{"formula": "atomic I adsorbed on Si-terminated Mo3Si(110) precovered with 5.9 I per nm²", "case": "cell cross-section 1.35 nm^2", "xc": "r2SCAN+rVV10//rev-vdW-DF2", "remark": "the same calculation in rev-vdW-DF2 missed its lab check on clean surfaces", "adsorption energy E_ads (negative = bound) [eV]": -1.22, "adsorption energy relative to that on the clean surface (positive = destabilized) [eV]": 1.33}
{"formula": "SiH2Cl2 on a fluorinated rutile GeO2(110) slab with 5.6 terminal and 5.6 bridging F per square nanometre", "case": "molecular adsorption, coverage 0.93 nm⁻²", "xc": "r2SCAN+rVV10", "remark": "not checked against measurements; depends on the slab's thickness; at best metastable, as a reacted form is lower in r2SCAN+rVV10", "adsorption energy (negative if bound) [eV]": -0.36}
{"formula": "Ta(NtBu)(NEt2)3 adsorbed on hydroxylated wurtzite ZnO(0001), with 5.6 bridging OH per nm²", "case": "coverage 0.69 per nm², intact", "xc": "HSE06-D3//r2SCAN+rVV10", "remark": "not checked against measurements; partly dissociated, with a bond stretched by over 18%; the slab has an unscreened polarization field; a bond of the surface opens", "adsorption energy (negative if bound) [eV]": -2.34}
{"formula": "Si2H6 adsorbed on Ni-terminated δ-Ni2Si(100) (axes b < a < c) precovered with 5.7 CO per nm²", "case": "1.05 nm² cell", "xc": "optB88-vdW//rev-vdW-DF2", "remark": "the same calculation in rev-vdW-DF2 missed its lab check on clean surfaces; an adsorbate has partly split; it may split as it lands", "adsorption energy E_ads (negative = bound) [eV]": -1.43, "adsorption energy relative to that on the clean surface (positive = destabilized) [eV]": 1.27}
{"formula": "N2H4 on EtCp-precovered Mo(110) (2.3 EtCp/nm²)", "case": "cell cross-section 1.75 nm^2", "xc": "rev-vdW-DF2", "remark": "this method missed its lab check on clean surfaces", "adsorption energy E_ads (negative = bound) [eV]": -0.98}
{"formula": "RuO4 on the (0001) surface of ruthenium precovered with 5.9 CO species per nm²", "case": "cell cross-section 1.02 nm^2", "xc": "optB88-vdW//rev-vdW-DF2", "remark": "the same calculation in rev-vdW-DF2 missed its lab check on clean surfaces; an adsorbed state may be short-lived; it may split as it lands", "adsorption energy E_ads (negative = bound) [eV]": -3.96}
{"formula": "BMe3 adsorbed on Si(111), with one H on each top Si atom", "case": "molecular adsorption, coverage 0.87 nm⁻²", "xc": "rev-vdW-DF2//r2SCAN+rVV10", "remark": "not checked against measurements", "adsorption energy (negative if bound) [eV]": -0.28}
{"formula": "WCl5 adsorbed on a free monolayer of MoS2, with one top S in 16 missing", "case": "coverage 0.72 per nm², intact", "xc": "RPBE-D3//r2SCAN+rVV10", "remark": "not checked against measurements; at best metastable, as a reacted form is lower in r2SCAN+rVV10", "adsorption energy (negative if bound) [eV]": -0.67}
{"formula": "SiMe3(NMe2) adsorbed on Cu(100), with half a layer of Cl in fourfold hollows (c(2×2))", "case": "molecular adsorption, coverage 0.99 nm⁻²", "xc": "rev-vdW-DF2", "remark": "not checked against measurements", "adsorption energy (negative if bound) [eV]": -0.56}
{"formula": "Al(CH3)3* on Rh(211) at an acac precoverage of 1.7 nm⁻²", "case": "1.78 nm² cell, acac: acetylacetonate", "xc": "RPBE//rev-vdW-DF2", "remark": "the same calculation in rev-vdW-DF2 missed its lab check on clean surfaces; an adsorbed state may be short-lived; it may split as it lands", "adsorption energy E_ads (negative = bound) [eV]": -0.94}
{"formula": "CH3Cl on the Hf/N-terminated (100) surface of HfN", "xc": "RPBE//rev-vdW-DF2", "remark": "the same calculation in rev-vdW-DF2 missed its lab check", "adsorption energy E_ads (negative = bound) [eV]": 0.01, "formation energy E_f with respect to gaseous CH4, HCl and H2 [eV]": 0.95}
{"formula": "ZnEt2 adsorbed on hydroxylated α-Al2O3(1-102), with 4.1 terminal OH and 4.1 bridging OH per nm²", "case": "molecular adsorption, coverage 0.82 nm⁻²", "xc": "RPBE-D3//r2SCAN+rVV10", "remark": "not checked against measurements", "adsorption energy (negative if bound) [eV]": -1.06}
{"formula": "atomic I on IrSi(011) (axes b < a < c, Si-terminated) already carrying 8.3 I per square nanometre", "case": "cell cross-section 1.57 nm^2", "xc": "rev-vdW-DF2", "remark": "this method missed its lab check on clean surfaces; the layer rearranges into a higher form than its reference, and a lower one may exist", "adsorption energy E_ads (negative = bound) [eV]": -1.25, "adsorption energy relative to that on the clean surface (positive = destabilized) [eV]": 1.31}
{"formula": "CH3C(CH2)OH on the Al/Ru-terminated (110) surface of RuAl", "xc": "r2SCAN+rVV10//rev-vdW-DF2", "remark": "the same calculation in rev-vdW-DF2 missed its lab check; the slab's lower magnetic state isn't used", "adsorption energy E_ads (negative = bound) [eV]": -1.58, "formation energy E_f with respect to gaseous CH4, H2O and H2 [eV]": 2.14}
{"formula": "SiH2(NEt2)2 adsorbed on bare InP(110)", "case": "molecular adsorption, coverage 0.51 nm⁻²", "xc": "HSE06-D3//r2SCAN+rVV10", "remark": "the same calculation in r2SCAN+rVV10 missed its lab check", "adsorption energy (negative if bound) [eV]": -1.43}
{"formula": "CH4 adsorbed on GaN(10-10), with one F on each top Ga and one H on each top N", "case": "molecular adsorption, coverage 1.01 nm⁻²", "xc": "rev-vdW-DF2//r2SCAN+rVV10", "remark": "not checked against measurements", "adsorption energy (negative if bound) [eV]": -0.18}
{"formula": "Al(CH2CHCH2)(C2H5)2 adsorbed on the (100) facet of NiAl with Al as the terminating layer", "xc": "optB88-vdW//rev-vdW-DF2", "remark": "the same calculation in rev-vdW-DF2 missed its lab check; some starts fell apart, so it may be short-lived", "adsorption energy E_ads (negative = bound) [eV]": -2.89, "ΔEf (vs. Al(s), CH4(g), H2(g)) [eV]": 3.05}
{"formula": "SiMe4 adsorbed on bare monoclinic HfO2(001)", "case": "coverage 0.95 per nm², intact", "xc": "r2SCAN+rVV10", "remark": "not checked against measurements; the surface is metastable, as it has a lower form", "adsorption energy (negative if bound) [eV]": -0.67}
{"formula": "TaCl5 adsorbate on a clean AlN(10-10) substrate", "case": "molecular adsorption, coverage 1.08 nm⁻²", "xc": "rev-vdW-DF2//r2SCAN+rVV10", "remark": "not checked against measurements; partly dissociated, with a bond stretched by over 18%; at best metastable, as a reacted form is lower in r2SCAN+rVV10", "adsorption energy (negative if bound) [eV]": -5.14}
{"formula": "CO adsorbate on non-crystalline Ta2O5 with an areal density of 4.7 OH groups per nm²", "case": "molecular adsorption, coverage 0.79 nm⁻²", "xc": "ωB97M-V//r2SCAN+rVV10", "remark": "not checked against measurements; one small patch, and a learned potential made the glass; the surface is metastable, as it has a lower form", "adsorption energy (negative if bound) [eV]": -0.35}
{"formula": "Me3SiH on bare Al(111)", "case": "molecular adsorption, coverage 0.91 nm⁻²", "xc": "r2SCAN+rVV10", "remark": "this method missed its lab check", "adsorption energy (negative if bound) [eV]": -0.39}
{"formula": "Co(CO)4 on Al/Co-terminated CoAl(110) with 4.4 preadsorbed H atoms/nm²", "case": "cell cross-section 0.91 nm^2", "xc": "optB88-vdW//rev-vdW-DF2", "remark": "the same calculation in rev-vdW-DF2 missed its lab check on clean surfaces; it may split as it lands", "adsorption energy E_ads (negative = bound) [eV]": -3.68}
{"formula": "ZnEt2 adsorbed on bare β-Si3N4(10-10)", "case": "molecular adsorption, coverage 0.76 nm⁻²", "xc": "RPBE-D3//r2SCAN+rVV10", "remark": "not checked against measurements; at best metastable, as a reacted form is lower in r2SCAN+rVV10", "adsorption energy (negative if bound) [eV]": -1.40}
{"formula": "cyclo[CH(SiCl3)CHCHCHCH] adsorbed on Mo/Si-terminated tetragonal MoSi2(110)", "xc": "rev-vdW-DF2", "remark": "this method missed its lab check; some starts fell apart, so it may be short-lived", "adsorption energy E_ads (negative = bound) [eV]": -1.82, "formation energy relative to HCl(g), SiH4(g), CH4(g) and H2(g) [eV]": 1.62}